DFT results

compound; space group; case; theory; result
diamond cubic Si; Fd-3m; interstitial cobalt adjacent to gallium at a substitutional site, charge 0, spin 1, about C3v symmetry; DD-PBE0 on HSE06 geometries; "total net spin on cobalt atoms 1.59 electrons; total net spin on gallium atoms 0.07 electrons; total net spin on silicon atoms 0.33 electrons"
hafnium zirconium oxide (HfZrO4); Pc; cobalt at the hafnium position, polar orthorhombic phase, Hf and Zr in alternate (001) planes, charge -3, spin 1, about C1 symmetry; r2SCAN on HSE06 geometries; "total net spin on cobalt atoms 2.02 electrons; total net spin on hafnium atoms -0.01 electrons; total net spin on oxygen atoms 0.06 electrons; total net spin on zirconium atoms -0.08 electrons"